Calculated properties

PBE0-D3(BJ)/SMD//B3LYP-D4 gives the Si–N scission reaction between F⁻ and a water-solvated silicon nitride cluster (Si(NH₂)₂(OH)-N(SiH₃)₂) (with 3 extra explicit water molecules and 1 M etchant, via an associative route) (remark: this method missed its lab check) a Gibbs energy of the reactant complex relative to the separated reactants (25 °C) of 11.0 kJ/mol, a Gibbs energy of the first transition state relative to the separated reactants (Si-F forms, 25 °C) of 51.6 kJ/mol, a Gibbs energy of the intermediate relative to the separated reactants (adduct, 25 °C) of 37.1 kJ/mol, a Gibbs energy of the second transition state relative to the separated reactants (Si-N breaks, 25 °C) of 84.8 kJ/mol and a Gibbs energy of the product complex relative to the separated reactants (25 °C) of 7.7 kJ/mol.

LC-ωPBE-D3(BJ)/SMD//B3LYP-D4 gives Si–O bond cleavage in Si(OH)₂F-OSiH₃ (a cluster model of SiO₂) by aqueous F⁻ in the presence of NH₄⁺ (associative mechanism, 3 additional explicit waters, preformed etchant complex at 1 mol/L) (remark: this method missed its lab check) a Gibbs energy of the reactant complex relative to the separated reactants (25 °C) of 6.9 kJ/mol, a Gibbs energy of the first transition state relative to the separated reactants (Si-F forms, 25 °C) of 30.2 kJ/mol, a Gibbs energy of the intermediate relative to the separated reactants (adduct, 25 °C) of 9.5 kJ/mol, a Gibbs energy of the second transition state relative to the separated reactants (Si-O breaks, 25 °C) of 71.9 kJ/mol and a Gibbs energy of the product complex relative to the separated reactants (25 °C) of 24.8 kJ/mol.

LC-ωPBE-D3(BJ)/SMD//B3LYP-D4 gives aqueous-phase rupture of the Si–O linkage by H2O in gallium silicate modeled as the cluster Si(OH)₃-OGa(OH)₂(H₂O) (model with 3 extra explicit waters, reacting associatively in pure water) (remark: this method missed its lab check; includes the metal's uptake of water; the metal may hold too few waters; forms with a further bridge, which can be much lower, were left out) a Gibbs energy of the reactant complex relative to the separated reactants (25 °C) of -14.5 kJ/mol, a Gibbs energy of the first transition state relative to the separated reactants (Si-O forms, 25 °C) of 52.4 kJ/mol, a Gibbs energy of the first intermediate relative to the separated reactants (adduct, 25 °C) of 49.3 kJ/mol, a Gibbs energy of the second transition state relative to the separated reactants (H transfer, 25 °C) of 60.7 kJ/mol, a Gibbs energy of the second intermediate relative to the separated reactants (adduct, 25 °C) of 39.9 kJ/mol and a Gibbs energy of the third transition state relative to the separated reactants (Si-O breaks, 25 °C) of 49.4 kJ/mol.

r2SCAN-D4/SMD//B3LYP-D4 gives the aqueous cleavage of the Si-O bond of Si(OH)2-O in the ring Si(OH)2O(SiH2O)4 (a cluster model of SiO2) by HF with H3O⁺ (associative mechanism, 3 additional explicit waters, preformed etchant complex at 1 mol/L) (remark: this method missed its lab check) a Gibbs energy of the reactant complex relative to the separated reactants (25 °C) of 19.6 kJ/mol, a Gibbs energy of the first transition state relative to the separated reactants (Si-F forms and H transfer, 25 °C) of 61.3 kJ/mol, a Gibbs energy of the first intermediate relative to the separated reactants (adduct, 25 °C) of 38.9 kJ/mol, a Gibbs energy of the second transition state relative to the separated reactants (H transfer, 25 °C) of 42.3 kJ/mol, a Gibbs energy of the second intermediate relative to the separated reactants (adduct, 25 °C) of 24.8 kJ/mol and a Gibbs energy of the third transition state relative to the separated reactants (2 H transfers, 25 °C) of 34.3 kJ/mol.

ωB97M-V/C-PCM//B3LYP-D4 predicts that the aqueous Si(OH)₂F-OSi(OH)₃ + HCl reaction (Si–O cleavage, SiO₂ cluster model) (associative mechanism, 3 additional explicit waters, preformed etchant complex at 1 mol/L) (remark: this method missed its lab check) has a Gibbs energy of the reactant complex relative to the separated reactants (25 °C) of 2.2 kJ/mol, a Gibbs energy of the intermediate relative to the separated reactants (adduct, 25 °C) of 70.9 kJ/mol, a Gibbs energy of the second transition state relative to the separated reactants (Si-O breaks, 25 °C) of 78.4 kJ/mol and a Gibbs energy of the product complex relative to the separated reactants (25 °C) of 60.2 kJ/mol.

r2SCAN-D4/SMD//B3LYP-D4 predicts that the aqueous cleavage of the Si-N bond of Si(NHSiH3)3-NH2 (a cluster model of silicon nitride) by water (helped by H2SO4) (3 further explicit waters, etchant at 1 mol/L, its parts already together, associative path) (remark: this method missed its lab check) has a Gibbs energy of the reactant complex relative to the separated reactants (25 °C) of -24.9 kJ/mol, a Gibbs energy of the first transition state relative to the separated reactants (Si-O forms, 25 °C) of 12.4 kJ/mol, a Gibbs energy of the first intermediate relative to the separated reactants (adduct, 25 °C) of -2.8 kJ/mol, a Gibbs energy of the second transition state relative to the separated reactants (H transfer, 25 °C) of 3.6 kJ/mol, a Gibbs energy of the second intermediate relative to the separated reactants (adduct, 25 °C) of -3.2 kJ/mol and a Gibbs energy of the third intermediate relative to the separated reactants (adduct, 25 °C) of -42.9 kJ/mol.

r2SCAN-D4/SMD//B3LYP-D4 gives the Si–Si oxidation reaction between the ClO⁻ anion and the Si(OH)₃–SiH₃ molecular cluster model of silicon in water (oxidation in a single elementary step, 1 molar etchant, 3 more waters included explicitly) (remark: this method missed its lab check) a Gibbs energy of the reactant complex relative to the separated reactants (25 °C) of 1.8 kJ/mol, a Gibbs energy of the transition state relative to the separated reactants (2 Si-O bonds form, Si-Si breaks and O-Cl breaks, 25 °C) of 30.2 kJ/mol and a Gibbs energy of the product complex relative to the separated reactants (25 °C) of -516.7 kJ/mol.

PBE0-D3(BJ)/SMD//B3LYP-D4 gives the aqueous Al(OH)₂(H₂O)-OAl(OH)₂(H₂O) + NH₃ reaction (Al–O cleavage, Al₂O₃ cluster model) (3 extra explicit H2O, [etchant] = 1 M, incoming ligand coordinates to the metal first) (remark: this method missed its lab check; includes the metal's uptake of water; the metal may hold too few waters; forms with a further bridge, which can be much lower, were left out) a Gibbs energy of the reactant complex relative to the separated reactants (25 °C) of -33.7 kJ/mol, a Gibbs energy of the first transition state relative to the separated reactants (Al-N forms, 25 °C) of 9.0 kJ/mol, a Gibbs energy of the intermediate relative to the separated reactants (with the bond whole and a new group other than water on the metal, 25 °C) of -17.2 kJ/mol, a Gibbs energy of the second transition state relative to the separated reactants (Al-O breaks, 25 °C) of 19.8 kJ/mol and a Gibbs energy of the product complex relative to the separated reactants (25 °C) of 1.2 kJ/mol.

ωB97M-V/SMD//B3LYP-D4 gives the wet-etch step in which aqueous HF₂⁻ breaks the Si-N bond of the SiCN cluster model Si(NH₂)₃-N(CH₃)₂ (with 3 extra explicit water molecules and 1 M etchant, via an associative route) (remark: this method missed its lab check) a Gibbs energy of the reactant complex relative to the separated reactants (25 °C) of 5.6 kJ/mol, a Gibbs energy of the first transition state relative to the separated reactants (Si-F forms, 25 °C) of 21.0 kJ/mol, a Gibbs energy of the intermediate relative to the separated reactants (adduct, 25 °C) of -25.7 kJ/mol, a Gibbs energy of the second transition state relative to the separated reactants (Si-N breaks, 25 °C) of -15.9 kJ/mol and a Gibbs energy of the product complex relative to the separated reactants (25 °C) of -38.0 kJ/mol.

ωB97M-V/C-PCM//B3LYP-D4 predicts that the aqueous cleavage of the Ge-Ge bond of Ge(GeH3)(OH)2-GeH3 (a cluster model of germanium) by HF with acetic acid (associative mechanism, 3 additional explicit waters, preformed etchant complex at 1 mol/L) (remark: this method missed its lab check) has a Gibbs energy of the reactant complex relative to the separated reactants (25 °C) of 11.0 kJ/mol, a Gibbs energy of the first transition state relative to the separated reactants (Ge-F forms and 2 H transfers, 25 °C) of 56.0 kJ/mol, a Gibbs energy of the first intermediate relative to the separated reactants (adduct, 25 °C) of 6.0 kJ/mol, a Gibbs energy of the second transition state relative to the separated reactants (Ge-Ge breaks and H transfer, 25 °C) of 129.4 kJ/mol, a Gibbs energy of the second intermediate relative to the separated reactants (with the bond broken and a new group on the center, 25 °C) of 125.3 kJ/mol and a Gibbs energy of the third transition state relative to the separated reactants (2 H transfers, 25 °C) of 144.8 kJ/mol.

PBE0-D3(BJ)/SMD//B3LYP-D4 gives the aqueous Sc(OH)₂(H₂O)-NHSc(OH)₂(H₂O) + H₃PO₄ reaction (Sc–N cleavage, ScN cluster model) (3 extra explicit H2O, [etchant] = 1 M, incoming ligand coordinates to the metal first) (remark: this method missed its lab check; includes the metal's uptake of water; the metal may hold too few waters; forms with a further bridge, which can be much lower, were left out) a Gibbs energy of the reactant complex relative to the separated reactants (25 °C) of -99.1 kJ/mol, a Gibbs energy of the first transition state relative to the separated reactants (Sc-O forms, 25 °C) of -90.5 kJ/mol, a Gibbs energy of the first intermediate relative to the separated reactants (with the bond whole and a new group other than water on the metal, 25 °C) of -124.5 kJ/mol, a Gibbs energy of the second transition state relative to the separated reactants (Sc-O forms, 25 °C) of -99.5 kJ/mol, a Gibbs energy of the second intermediate relative to the separated reactants (with the bond whole and a new group other than water on the metal, 25 °C) of -132.5 kJ/mol and a Gibbs energy of the product complex relative to the separated reactants (25 °C) of -182.2 kJ/mol.

DLPNO-CCSD(T)/CBS//B3LYP-D4 plus ωB97M-V/SMD solvation gives the aqueous oxidation of the Si-Si bond of SiH3-SiH3 (a cluster model of silicon) by H2O2 with HF (3 additional explicit water molecules, 1 M preassociated etchant, single-step oxidation) (remark: this method missed its lab check) a Gibbs energy of the reactant complex relative to the separated reactants (25 °C) of 28.4 kJ/mol, a Gibbs energy of the transition state relative to the separated reactants (2 Si-O bonds form, Si-Si breaks, O-O breaks and 4 H transfers, 25 °C) of 133.7 kJ/mol and a Gibbs energy of the product complex relative to the separated reactants (25 °C) of -487.8 kJ/mol.

ωB97M-V/SMD//B3LYP-D4 predicts that the aqueous cleavage of the Ge-Si bond of Ge(SiH3)(OH)2-SiH3 (a cluster model of SiGe) by water (helped by F⁻) (3 further explicit waters, etchant at 1 mol/L, associative path) (remark: this method missed its lab check) has a Gibbs energy of the reactant complex relative to the separated reactants (25 °C) of 18.0 kJ/mol, a Gibbs energy of the first transition state relative to the separated reactants (Ge-O forms and 3 H transfers, 25 °C) of 87.2 kJ/mol, a Gibbs energy of the first intermediate relative to the separated reactants (adduct, 25 °C) of 78.6 kJ/mol, a Gibbs energy of the second transition state relative to the separated reactants (Ge-Si breaks, 25 °C) of 133.2 kJ/mol, a Gibbs energy of the second intermediate relative to the separated reactants (with the bond broken and a new group on the center, 25 °C) of 128.5 kJ/mol and a Gibbs energy of the product complex relative to the separated reactants (25 °C) of -10.6 kJ/mol.

r2SCAN-D4/SMD//B3LYP-D4 predicts that aqueous-phase Si–H bond scission by H2O with HF assistance in the Si model cluster SiH(SiH₃)₂-H (with 3 extra explicit water molecules and 1 M etchant, via an associative route) (remark: this method missed its lab check) has a Gibbs energy of the reactant complex relative to the separated reactants (25 °C) of 31.2 kJ/mol, a Gibbs energy of the first transition state relative to the separated reactants (Si-O forms and H transfer, 25 °C) of 127.0 kJ/mol, a Gibbs energy of the intermediate relative to the separated reactants (adduct, 25 °C) of 119.0 kJ/mol and a Gibbs energy of the product complex relative to the separated reactants (25 °C) of -19.9 kJ/mol.

PBE0-D3(BJ)/SMD//B3LYP-D4 predicts that the wet-etch step in which aqueous H₂PO₄⁻ breaks the Sn-O bond of the SnO₂ cluster model Sn(OH)₃-OSn(OH)₃ (3 extra explicit H2O, [etchant] = 1 M, incoming ligand coordinates to the metal first) (remark: this method missed its lab check; includes the metal's uptake of water; the metal may hold too few waters; forms with a further bridge, which can be much lower, were left out) has a Gibbs energy of the reactant complex relative to the separated reactants (25 °C) of -50.0 kJ/mol, a Gibbs energy of the first transition state relative to the separated reactants (Sn-O forms, 25 °C) of -40.0 kJ/mol, a Gibbs energy of the intermediate relative to the separated reactants (with the bond whole and a new group other than water on the metal, 25 °C) of -92.8 kJ/mol, a Gibbs energy of the second transition state relative to the separated reactants (Sn-O breaks, 25 °C) of -54.8 kJ/mol and a Gibbs energy of the product complex relative to the separated reactants (25 °C) of -65.4 kJ/mol.

LC-ωPBE-D3(BJ)/SMD//B3LYP-D4 predicts that aqueous-phase hydrolysis by H2O of the Si–N bond of the SiO_xN_y model cluster Si(OSiH₃)₃-NHSiH₃ (model with 3 extra explicit waters, reacting associatively in pure water) (remark: this method missed its lab check) has a Gibbs energy of the reactant complex relative to the separated reactants (25 °C) of 27.2 kJ/mol, a Gibbs energy of the first transition state relative to the separated reactants (Si-O forms, 25 °C) of 49.5 kJ/mol, a Gibbs energy of the first intermediate relative to the separated reactants (adduct, 25 °C) of 44.6 kJ/mol, a Gibbs energy of the second transition state relative to the separated reactants (H transfer, 25 °C) of 77.2 kJ/mol, a Gibbs energy of the second intermediate relative to the separated reactants (adduct, 25 °C) of 77.6 kJ/mol and a Gibbs energy of the third intermediate relative to the separated reactants (adduct, 25 °C) of 23.4 kJ/mol.

DLPNO-CCSD(T)/CBS//B3LYP-D4 plus ωB97M-V/SMD solvation predicts that the aqueous Ga(OH)₂(H₂O)-PH₂ + HF reaction (Ga–P cleavage, GaP cluster model) (2 extra explicit H2O, [etchant] = 1 M, incoming ligand coordinates to the metal first) (remark: this method missed its lab check; includes the metal's uptake of water; the metal may hold too few waters) has a Gibbs energy of the reactant complex relative to the separated reactants (25 °C) of 1.2 kJ/mol, a Gibbs energy of the first transition state relative to the separated reactants (Ga-F forms, Ga-O breaks and 2 H transfers, 25 °C) of 40.8 kJ/mol, a Gibbs energy of the first intermediate relative to the separated reactants (with the bond whole and a new group other than water on the metal, 25 °C) of -18.6 kJ/mol, a Gibbs energy of the second transition state relative to the separated reactants (H transfer, 25 °C) of 53.2 kJ/mol, a Gibbs energy of the second intermediate relative to the separated reactants (with the bond whole and a new group other than water on the metal, 25 °C) of 0.7 kJ/mol and a Gibbs energy of the product complex relative to the separated reactants (25 °C) of -22.9 kJ/mol.

LC-ωPBE-D3(BJ)/SMD//B3LYP-D4 gives Si-Si scission by OH⁻(aq) (Si model cluster: Si(SiH₃)₂F-SiH₃) (with 3 extra explicit water molecules and 1 M etchant, via an associative route) (remark: this method missed its lab check) a Gibbs energy of the reactant complex relative to the separated reactants (25 °C) of 20.1 kJ/mol, a Gibbs energy of the first intermediate relative to the separated reactants (adduct, 25 °C) of -7.2 kJ/mol, a Gibbs energy of the second intermediate relative to the separated reactants (with the bond broken and a new group on the center, 25 °C) of 23.2 kJ/mol, a Gibbs energy of the third transition state relative to the separated reactants (H transfer, 25 °C) of 25.9 kJ/mol and a Gibbs energy of the product complex relative to the separated reactants (25 °C) of -90.6 kJ/mol.

LC-ωPBE-D3(BJ)/SMD//B3LYP-D4 gives the aqueous cleavage of the Si-O bond of Si(OH)2-O in the ring Si(OH)2O(SiH2O)4 (a cluster model of SiO2) by HF (with 3 extra explicit water molecules and 1 M etchant, via an associative route) (remark: this method missed its lab check) a Gibbs energy of the reactant complex relative to the separated reactants (25 °C) of 12.0 kJ/mol, a Gibbs energy of the first transition state relative to the separated reactants (Si-F forms and H transfer, 25 °C) of 48.9 kJ/mol, a Gibbs energy of the intermediate relative to the separated reactants (adduct, 25 °C) of 37.8 kJ/mol, a Gibbs energy of the second transition state relative to the separated reactants (Si-O breaks and H transfer, 25 °C) of 40.5 kJ/mol and a Gibbs energy of the product complex relative to the separated reactants (25 °C) of 13.3 kJ/mol.

r2SCAN-D4/SMD//B3LYP-D4 gives the aqueous cleavage of the B-N bond of B(OH)2-NHBH2 (a cluster model of boron nitride) by water (model with 3 extra explicit waters, reacting associatively in pure water) (remark: this method missed its lab check) a Gibbs energy of the reactant complex relative to the separated reactants (25 °C) of 13.5 kJ/mol, a Gibbs energy of the first transition state relative to the separated reactants (B-O forms, 25 °C) of 47.3 kJ/mol, a Gibbs energy of the intermediate relative to the separated reactants (adduct, 25 °C) of 38.4 kJ/mol, a Gibbs energy of the second transition state relative to the separated reactants (B-N breaks and 4 H transfers, 25 °C) of 92.3 kJ/mol and a Gibbs energy of the product complex relative to the separated reactants (25 °C) of -20.7 kJ/mol.

ωB97M-V/SMD//B3LYP-D4 gives Si-F bond cleavage in SiH(SiH₃)₂-F (cluster model of halogen-etched Si) by aqueous OH⁻ (with 3 extra explicit water molecules and 1 M etchant, via an associative route) (remark: this method missed its lab check) a Gibbs energy of the reactant complex relative to the separated reactants (25 °C) of 33.8 kJ/mol, a Gibbs energy of the intermediate relative to the separated reactants (adduct, 25 °C) of -20.7 kJ/mol, a Gibbs energy of the second transition state relative to the separated reactants (Si-F breaks, 25 °C) of -12.1 kJ/mol and a Gibbs energy of the product complex relative to the separated reactants (25 °C) of -31.8 kJ/mol.

ωB97M-V/SMD//B3LYP-D4 predicts that the oxidation of the Si-Ge bond in the SiGe cluster model Si(SiH₃)₂(OH)-GeH₃ by aqueous peracetic acid (stepwise oxidation mechanism, 3 additional explicit waters, etchant concentration 1 mol/L) (remark: this method missed its lab check) has a Gibbs energy of the reactant complex relative to the separated reactants (25 °C) of 17.9 kJ/mol, a Gibbs energy of the first transition state relative to the separated reactants (Si-O forms and 2 H transfers, 25 °C) of 81.9 kJ/mol, a Gibbs energy of the intermediate relative to the separated reactants (adduct, 25 °C) of 74.3 kJ/mol, a Gibbs energy of the second transition state relative to the separated reactants (Ge-O forms, Si-Ge breaks and O-O breaks, 25 °C) of 88.1 kJ/mol and a Gibbs energy of the product complex relative to the separated reactants (25 °C) of -432.9 kJ/mol.

r2SCAN-D4/SMD//B3LYP-D4 predicts that the aqueous cleavage of the Si-O bond of Si(OPO(OH)2)(OSiH3)2-OSiH3 (a cluster model of SiO2) by HF2⁻ (with 3 extra explicit water molecules and 1 M etchant, via an associative route) (remark: this method missed its lab check) has a Gibbs energy of the reactant complex relative to the separated reactants (25 °C) of -28.4 kJ/mol, a Gibbs energy of the first transition state relative to the separated reactants (Si-F forms and H transfer, 25 °C) of -2.0 kJ/mol, a Gibbs energy of the first intermediate relative to the separated reactants (adduct, 25 °C) of -14.4 kJ/mol, a Gibbs energy of the second transition state relative to the separated reactants (2 H transfers, 25 °C) of -9.5 kJ/mol, a Gibbs energy of the second intermediate relative to the separated reactants (adduct, 25 °C) of -7.3 kJ/mol and a Gibbs energy of the third transition state relative to the separated reactants (Si-O breaks, 25 °C) of -2.8 kJ/mol.

PBE0-D3(BJ)/SMD//B3LYP-D4 gives the aqueous oxidation of the Si-Si bond of Si(SiH3)(CH3)(OH)-SiH3 (a cluster model of silicon with carbon) by H2O2 (stepwise oxidation mechanism, 3 additional explicit waters, etchant concentration 1 mol/L) (remark: this method missed its lab check) a Gibbs energy of the reactant complex relative to the separated reactants (25 °C) of 19.9 kJ/mol, a Gibbs energy of the first transition state relative to the separated reactants (Si-O forms and 2 H transfers, 25 °C) of 102.6 kJ/mol, a Gibbs energy of the intermediate relative to the separated reactants (adduct, 25 °C) of 93.1 kJ/mol, a Gibbs energy of the second transition state relative to the separated reactants (Si-O forms, Si-Si breaks, O-O breaks and 2 H transfers, 25 °C) of 106.4 kJ/mol and a Gibbs energy of the product complex relative to the separated reactants (25 °C) of -491.7 kJ/mol.

ωB97M-V/SMD//B3LYP-D4 gives the aqueous cleavage of the Sn-O bond of Sn(OH)3-OGa(OH)2(H2O) (a cluster model of an oxide of In, Ga, Zn or Sn, such as IGZO or ITO) by oxalic acid (3 extra explicit H2O, [etchant] = 1 M, incoming ligand coordinates to the metal first) (remark: this method missed its lab check; includes the metal's uptake of water; the metal may hold too few waters; forms with a further bridge, which can be much lower, were left out) a Gibbs energy of the reactant complex relative to the separated reactants (25 °C) of -37.9 kJ/mol, a Gibbs energy of the first transition state relative to the separated reactants (Sn-O forms, 25 °C) of -34.6 kJ/mol, a Gibbs energy of the first intermediate relative to the separated reactants (with the bond whole and a new group other than water on the metal, 25 °C) of -84.1 kJ/mol, a Gibbs energy of the second transition state relative to the separated reactants (Sn-O forms, 25 °C) of -28.1 kJ/mol, a Gibbs energy of the second intermediate relative to the separated reactants (with the bond whole and a new group other than water on the metal, 25 °C) of -115.5 kJ/mol and a Gibbs energy of the third transition state relative to the separated reactants (Sn-O breaks, 25 °C) of -66.7 kJ/mol.

LC-ωPBE-D3(BJ)/SMD//B3LYP-D4 predicts that cleavage of the Si–C bond in SiF₃-CH₃, a molecular model of low-k organosilicate glass, by the HF₂⁻ ion in water (with 2 extra explicit water molecules and 1 M etchant, via an associative route) (remark: this method missed its lab check) has a Gibbs energy of the reactant complex relative to the separated reactants (25 °C) of 30.4 kJ/mol, a Gibbs energy of the first transition state relative to the separated reactants (Si-F forms and H transfer, 25 °C) of 36.3 kJ/mol, a Gibbs energy of the first intermediate relative to the separated reactants (adduct, 25 °C) of 11.0 kJ/mol, a Gibbs energy of the second intermediate relative to the separated reactants (adduct, 25 °C) of 47.4 kJ/mol, a Gibbs energy of the third transition state relative to the separated reactants (Si-C breaks and H transfer, 25 °C) of 125.6 kJ/mol and a Gibbs energy of the product complex relative to the separated reactants (25 °C) of -111.2 kJ/mol.

DLPNO-CCSD(T)/CBS//B3LYP-D4 plus ωB97M-V/SMD solvation gives the acid hydrolysis of the Si–C bond in Si(OH)₃-CH₂SiH₃ (a cluster model of SiC or SiCO) by H₃O⁺ in aqueous solution (1 further explicit water, etchant at 1 mol/L, dissociative path) (remark: this method missed its lab check; with so few waters the separated reactants lie too high, so the etchant seems too reactive) a Gibbs energy of the reactant complex relative to the separated reactants (25 °C) of 22.3 kJ/mol, a Gibbs energy of the first transition state relative to the separated reactants (H transfer, 25 °C) of 156.6 kJ/mol, a Gibbs energy of the first intermediate relative to the separated reactants (with the bond whole, 25 °C) of 124.6 kJ/mol, a Gibbs energy of the second intermediate relative to the separated reactants (with the bond broken and nothing in its place, 25 °C) of 100.9 kJ/mol and a Gibbs energy of the product complex relative to the separated reactants (25 °C) of -33.9 kJ/mol.

PBE0-D3(BJ)/SMD//B3LYP-D4 gives the aqueous cleavage of the Si-C bond of Si(OH)3-CH2NH2 (a cluster model of a low-k film, as made or after a plasma) by HF (with 3 extra explicit water molecules and 1 M etchant, via an associative route) (remark: this method missed its lab check) a Gibbs energy of the reactant complex relative to the separated reactants (25 °C) of -41.0 kJ/mol, a Gibbs energy of the first transition state relative to the separated reactants (Si-F forms, 25 °C) of -5.7 kJ/mol, a Gibbs energy of the intermediate relative to the separated reactants (adduct, 25 °C) of -24.1 kJ/mol, a Gibbs energy of the second transition state relative to the separated reactants (Si-C breaks and H transfer, 25 °C) of 77.6 kJ/mol and a Gibbs energy of the product complex relative to the separated reactants (25 °C) of -129.0 kJ/mol.

ωB97M-V/C-PCM//B3LYP-D4 predicts that the aqueous cleavage of the Si-N bond of Si(NHSiH3)(OH)2-NHSiH3 (a cluster model of silicon nitride) by HF with H3O⁺ (3 further explicit waters, etchant at 1 mol/L, its parts already together, associative path) (remark: this method missed its lab check) has a Gibbs energy of the reactant complex relative to the separated reactants (25 °C) of -0.2 kJ/mol, a Gibbs energy of the first transition state relative to the separated reactants (Si-F forms, 25 °C) of 21.4 kJ/mol, a Gibbs energy of the first intermediate relative to the separated reactants (adduct, 25 °C) of -16.8 kJ/mol, a Gibbs energy of the second transition state relative to the separated reactants (H transfer, 25 °C) of -5.5 kJ/mol, a Gibbs energy of the second intermediate relative to the separated reactants (adduct, 25 °C) of -57.9 kJ/mol and a Gibbs energy of the product complex relative to the separated reactants (25 °C) of -80.2 kJ/mol.

ωB97M-V/C-PCM//B3LYP-D4 gives Si–N bond cleavage by aqueous H₂PO₄⁻ in the silicon nitride cluster model SiF₃-N(SiH₃)₂ (with 3 extra explicit water molecules and 1 M etchant, via an associative route) (remark: this method missed its lab check) a Gibbs energy of the reactant complex relative to the separated reactants (25 °C) of 32.9 kJ/mol, a Gibbs energy of the first transition state relative to the separated reactants (Si-O forms, 25 °C) of 40.1 kJ/mol, a Gibbs energy of the first intermediate relative to the separated reactants (adduct, 25 °C) of 38.1 kJ/mol, a Gibbs energy of the second transition state relative to the separated reactants (H transfer, 25 °C) of 41.9 kJ/mol, a Gibbs energy of the second intermediate relative to the separated reactants (adduct, 25 °C) of -22.7 kJ/mol and a Gibbs energy of the third transition state relative to the separated reactants (Si-O forms, 25 °C) of 3.5 kJ/mol.

LC-ωPBE-D3(BJ)/SMD//B3LYP-D4 gives the aqueous cleavage of the Si-H bond of SiH(SiH3)2-H (a cluster model of silicon) by HO2⁻ (keeping its O-O bond) (with 3 extra explicit water molecules and 1 M etchant, via an associative route) (remark: this method missed its lab check) a Gibbs energy of the reactant complex relative to the separated reactants (25 °C) of 26.4 kJ/mol, a Gibbs energy of the first transition state relative to the separated reactants (Si-O forms, 25 °C) of 35.3 kJ/mol, a Gibbs energy of the intermediate relative to the separated reactants (adduct, 25 °C) of 28.8 kJ/mol, a Gibbs energy of the second transition state relative to the separated reactants (Si-H breaks and H transfer, 25 °C) of 78.5 kJ/mol and a Gibbs energy of the product complex relative to the separated reactants (25 °C) of -24.1 kJ/mol.

DLPNO-CCSD(T)/CBS//B3LYP-D4 plus ωB97M-V/SMD solvation gives the aqueous cleavage of the Si-O bond of Si(OH)3-OPO(OH)2 (a cluster model of phosphosilicate glass) by HF with H3O⁺ (associative mechanism, 3 additional explicit waters, preformed etchant complex at 1 mol/L) (remark: this method missed its lab check) a Gibbs energy of the reactant complex relative to the separated reactants (25 °C) of 10.6 kJ/mol, a Gibbs energy of the first transition state relative to the separated reactants (Si-F forms and 2 H transfers, 25 °C) of 39.9 kJ/mol, a Gibbs energy of the first intermediate relative to the separated reactants (adduct, 25 °C) of -16.7 kJ/mol, a Gibbs energy of the second transition state relative to the separated reactants (H transfer, 25 °C) of 1.9 kJ/mol, a Gibbs energy of the second intermediate relative to the separated reactants (adduct, 25 °C) of -9.8 kJ/mol and a Gibbs energy of the third transition state relative to the separated reactants (Si-O breaks, 25 °C) of -1.0 kJ/mol.